Crystal  Symmetry  Case  Theory  Remark  Result
Ag3 Ni3 Sn2  P4mm  under 4 GPa  DFT-PBEsol  -  density of states within about 0.2 eV of the Fermi level 0.559 states/eV per atom
Mo1 Se4 Ta1  -  2D slab  DFT-PBE  -  density of states within about 0.2 eV of the Fermi level 0.576 states/eV per atom
C1 Cr1 Hf1 N1  P3m1  -  DFT-PBE  -  density of states within about 0.2 eV of the Fermi level 0.423 states/eV per atom; mean Fermi velocity 3.019 10⁵ m/s
Cr1 Ga2 Sc1  P4/mmm  -  DFT (LDA)  not the ground state  density of states within about 0.2 eV of the Fermi level 0.762 states/eV per atom; mean Fermi velocity 2.884 10⁵ m/s; spin polarisation near the Fermi level 12.08 %; largest spin moment on one atom 2.321 μB
C40 tantalum disilicide  P6222  -  DFT-PBEsol  -  density of states within about 0.2 eV of the Fermi level 0.360 states/eV per atom
L12 Pd3Au  -  biaxially strained by +1% in the (110) plane  PW91  -  density of states within about 0.2 eV of the Fermi level 1.327 states/eV per atom
Fe1 Mn2 Pt1  P4/mmm  -  LAK  -  density of states within about 0.2 eV of the Fermi level 0.627 states/eV per atom; spin polarisation near the Fermi level -54.98 %; largest spin moment on one atom 4.069 μB
NiAs-type nickel(II) telluride  -  biaxially strained by -0.5% in the (0001) plane  DFT-PBE  -  density of states within about 0.2 eV of the Fermi level 0.596 states/eV per atom
Re3Mn3In2C2  P-4m2  -  DFT-PBE  not the ground state  density of states within about 0.2 eV of the Fermi level 0.772 states/eV per atom; spin polarisation near the Fermi level -15.38 %; largest spin moment on one atom 2.282 μB
Ag2 Ni3 Pd1 Sn2  Pm  biaxially strained by +1.5% in the (010) plane  DFT-PBE  -  density of states within about 0.2 eV of the Fermi level 0.591 states/eV per atom; energy relative to the unstrained cell 2.691 meV/atom; mean in-plane stress, positive in tension 1.996 GPa
MoOs2Al  Fm-3m  -  DFT (LDA)  -  density of states within about 0.2 eV of the Fermi level 0.583 states/eV per atom; mean Fermi velocity 3.699 10⁵ m/s; shear modulus (Hill average) 124.2 GPa; Young's modulus (Hill average) 328.8 GPa; elastic constant C11 439.7 GPa; elastic constant C12 246.5 GPa
Ni1 Pt3 Si4  I4mm  -  revTPSS  -  density of states within about 0.2 eV of the Fermi level 0.182 states/eV per atom
D023 zirconium trialuminide  -  under 5 GPa  DFT-PBEsol  -  density of states within about 0.2 eV of the Fermi level 0.263 states/eV per atom
C2 Hf4 N3 Ta1  R-3m  -  DFT (LDA)  -  density of states within about 0.2 eV of the Fermi level 0.284 states/eV per atom
S5 Sb1 Ta1  I4mm  -  DFT-PBE  -  density of states within about 0.2 eV of the Fermi level 0.443 states/eV per atom
C1 Si2 Sn1  Pmm2  -  DFT-PBEsol  -  density of states within about 0.2 eV of the Fermi level 0.250 states/eV per atom; mean Fermi velocity 8.419 10⁵ m/s
γ-MoC  P-6m2  -  DFT-r2SCAN  -  density of states within about 0.2 eV of the Fermi level 0.194 states/eV per atom; mean Fermi velocity 5.839 10⁵ m/s
Hf2 Ni1 Si4 Zr1  Pm  under uniaxial strain of +2% in the [010] direction, other dimensions fixed  DFT-r2SCAN  -  density of states within about 0.2 eV of the Fermi level 0.464 states/eV per atom; energy relative to the unstrained cell 4.968 meV/atom; uniaxial stress, positive in tension 4.927 GPa
VNbCSi  R3m  -1.5% biaxial strain in the (0001) plane  DFT (LDA)  -  density of states within about 0.2 eV of the Fermi level 0.937 states/eV per atom; mean Fermi velocity 3.308 10⁵ m/s
Br1 Hg2 P1  R3m  -  PBE+D3  -  density of states within about 0.2 eV of the Fermi level 0.131 states/eV per atom
Ag1 Cu1 Ge1 Pd1  F-43m  -  DFT-PBEsol  -  density of states within about 0.2 eV of the Fermi level 0.401 states/eV per atom; mean Fermi velocity 7.264 10⁵ m/s; shear modulus (Hill average) 20.00 GPa; Young's modulus (Hill average) 57.30 GPa; elastic constant C11 143.7 GPa; elastic constant C12 139.3 GPa
L12 NiAu3  Pm-3m  -  RPBE  doubtful  density of states within about 0.2 eV of the Fermi level 0.757 states/eV per atom; mean Fermi velocity 4.095 10⁵ m/s
Pb2 S6 Sn1 Ti1  Pmm2  -  DFT-r2SCAN  -  density of states within about 0.2 eV of the Fermi level 0.073 states/eV per atom
As1 Mn3 Ni3 P2  P-6  -  DFT-PBE  not the ground state  density of states within about 0.2 eV of the Fermi level 0.675 states/eV per atom; spin polarisation near the Fermi level -42.55 %; largest spin moment on one atom 2.418 μB